Calculated properties

crystal & space group & case & functional & remark & result \\
\hline
N_O near the SiO$_2$/GaN heterointerface on the polar faces & - & 1.3 Å into the amorphous SiO2 from interface 1, the Ga face, (0001), of GaN against SiO2, at a site bonded to 1 Ga + 1 Si & HSE & one site in one model; includes a wider rearrangement of the stack; not converged with the cell's size; this method missed its lab check & transition level above valence band of GaN (+3/0) 1.12 eV; transition level below conduction band of GaN (+3/0) 2.09 eV; transition level above valence band of amorphous SiO2 (+3/0) 2.16 eV; transition level below conduction band of amorphous SiO2 (+3/0) 5.31 eV \\
theta-aluminium oxide & - & nitrogen–vacancy complex ($\mathrm{N_{O}}$–$\mathrm{v_{Al}}$), charge +1, spin 1/2, on the Al site with 4 O at a mean 1.77 Å and the O site with 3 Al at a mean 1.83 Å, about C1 symmetry, nucleus: N with 1 O at 1.20 Å, part of the defect and with the most spin & HSE & - & principal ¹⁴N hyperfine value (smallest in size) -23.5 MHz; principal ¹⁴N hyperfine value (middle in size) -29.5 MHz; principal ¹⁴N hyperfine value (largest in size) 107 MHz; core-polarization part of the isotropic ¹⁴N hyperfine coupling -45.5 MHz \\
α-cristobalite SiO2(101) with 4.9 single silanols per nm² & - & band of the Mo-Cl stretch of Cl bonded to Mo (one mode per cell) at the reacting site after the step O-MoCl4* + AlEt3 → O-MoEtCl3* + AlEt2Cl (earlier: MoCl5 binds at O-H and loses Cl as HCl), 1.6 nm² cell & rev-vdW-DF2 & such values missed their lab check in r2SCAN+rVV10; the product may have lower forms; less sure, as it couples to atoms that were held & harmonic wavenumber 407 cm-1 \\
acetylacetone (enol) adsorbed on hydroxylated tetragonal SrTiO3(001), SrO-ended, with 3.3 OH that bridge two Sr and 3.3 lattice OH per nm² & - & coverage 0.83 per nm², intact & r2SCAN+rVV10 & the real surface's reconstruction is left out; the surface is metastable, as it has a lower form; at best metastable, as a reacted form is lower in r2SCAN+rVV10; a bond of the surface opens & shortest bond from adsorbate O to surface Sr 2.44 Å; shortest bond from adsorbate C to surface O 1.41 Å; largest change in C-O bond length on adsorption 0.142 Å; largest change in C-C bond length on adsorption 0.133 Å; largest change in O-H bond length on adsorption -0.033 Å \\
diamond-cubic germanium & - & bismuth–phosphorus complex ($\mathrm{Bi_{Ge}}$–$\mathrm{P_{Ge}}$), at the measured lattice, charge +1, spin 1/2, about Cs symmetry, nucleus: Ge with 4 Ge at 2.43 to 2.44 Å, 3.76 Å from the atom with the most spin, mean of 2 alike & PBEsol on HSE06 geometries & this charge is never the stable one & net spin on the atom (in its Voronoi cell) 0.012 electrons \\
aqueous cleavage of the Si-O bond of SiH2(SiH3)-OH (a cluster model of silicon) by OH⁻ & - & 3 further explicit waters, etchant at 1 mol/L, associative path & r2SCAN-D4/SMD//B3LYP-D4 & this method missed its lab check; the change with temperature is unreliable & log10 of the Eyring rate per bond in s⁻¹ (80 °C, 1 mol/L of etchant) 5.1 \\
TaB$_2$ (tantalum diboride) & P6/mmm, #191 & magnesium diffusion by exchange with a vacancy, on Ta's site, paired with a vacancy of Ta & optB86b-vdW on r2SCAN geometries & not checked against measurements; a structure wasn't relaxed in its final electronic state & solute-vacancy binding energy (positive if they attract) 0.01 eV \\
c-ZnS:Br (F-43m) with Br_S on 6.25% of S sites, 1.6×10²¹ cm⁻³ & - & periodic array of neutral dopants, at the undoped r2SCAN lattice, no spin-orbit coupling & TASK on r2SCAN geometries & the same calculation in HSE06 missed its lab check; the Fermi level is uncertain; the sampled k-points may miss some valleys & Fermi level above the valence band edge 4.658 eV; rise of the absorption edge 0.978 eV \\
antisite titanium on the silicon sublattice of TiSi at 0.7 Å depth from the Si/Ti-terminated (210) surface & - & axes b < c < a & rev-vdW-DF2 & this method missed its lab check on pure metals & substitution energy (Ti taken from solid Ti, Si returned to solid Si) 2.34 eV; segregation energy (from the like site 5.0 Å deep, negative if this site is favored) -0.29 eV \\
pristine Al(111) & - & C atom (in C3H9Pt; bonded to 3 H and Pt; C-Pt 2.20 Å) of reacted Pt(MeCp)Me3 (split into C3H9Pt (on Al) and C6H7 (on Al)), coverage 0.91 per nm² & PBEsol ΔSCF on r2SCAN+rVV10 geometries & not checked against measurements; other products may be lower & core-level C 1s binding-energy shift (relative to C bonded to 3 H and Pt in gaseous Pt(MeCp)Me3, after adding the adsorbate-free surface's work function) -1.34 eV \\
CCH2CC(O)O adsorbed on Ir(100) & - & - & rev-vdW-DF2 & - & net Bader charge on the adsorbate -0.92 e; work function change on adsorption (one adsorbate per 1.19 nm²) 0.10 eV; highest harmonic wavenumber of the adsorbate 2964 cm-1 \\
the reaction Si2Cl6* → SiCl2SiCl3* + Cl* on Si-terminated IrSi(011) (axes b < a < c) precovered with 10.2 P per nm² & - & 1.57 nm² cell & harmonic transition-state theory on optB88-vdW//rev-vdW-DF2 & the same calculation in rev-vdW-DF2 missed its lab check on clean surfaces' barriers; the surface itself rearranges; the layer rearranges into a higher form than its reference, and a lower one may exist; an adsorbed state may be short-lived; the saddle has no imaginary mode on a rigid slab; DFT didn't follow the whole path & log10 of the backward rate constant in s⁻¹ (300 °C, per site at unit coverages) 8.8 \\